[PBEsol] Ag₅F₃Br₂ (space group C2/m), (1 0 0) surface, 5.1 Å film: average nearest-neighbour interatomic distance = 2.483 Å, slab thickness d between the centres of the outermost atoms = 3.317 Å, minimum nearest-neighbour distance = 2.304 Å
[r²SCAN] Ca₃Pt₄Ga₂ (space group C2/m), (0 1 0) surface, 6.4 Å film: average nearest-neighbour interatomic distance = 2.647 Å, slab thickness d between the centres of the outermost atoms = 4.279 Å, minimum nearest-neighbour distance = 2.462 Å
[HSE06] Cs₄BeP₂ (space group R3̄m), (112̄0) surface, 12.0 Å film: average nearest-neighbour interatomic distance = 2.823 Å, slab thickness d between the centres of the outermost atoms = 9.659 Å, minimum nearest-neighbour distance = 1.992 Å
[r²SCAN] TaW4Mo4 (space group I4/mmm), (100) surface, 18.9 Å film: average nearest-neighbour interatomic distance = 2.687 Å, slab thickness d between the centres of the outermost atoms = 17.32 Å, minimum nearest-neighbour distance = 2.536 Å
[r²SCAN] Y₄ScAu₅ (space group P4/mmm), (1 1 0) surface, 4.9 Å film: average nearest-neighbour interatomic distance = 2.851 Å, slab thickness d between the centres of the outermost atoms = 2.575 Å, minimum nearest-neighbour distance = 2.710 Å
[r²SCAN] Ca₂Pd₂Cu (space group Immm), (1 0 0) surface, 4.2 Å film: average nearest-neighbour interatomic distance = 2.613 Å, slab thickness d between the centres of the outermost atoms = 2.680 Å, minimum nearest-neighbour distance = 2.437 Å
[r²SCAN+rVV10] Ge2Te3 (space group R-3m), sheet, 1 layer: average nearest-neighbour interatomic distance = 2.812 Å, vertical distance between the top and bottom atoms = 6.827 Å, a-axis length = 3.978 Å
[HSE06] Ba₂AuN (space group R3̄m), (112̄0) surface, 10.0 Å film: average nearest-neighbour interatomic distance = 2.768 Å, slab thickness d between the centres of the outermost atoms = 9.014 Å, minimum nearest-neighbour distance = 2.478 Å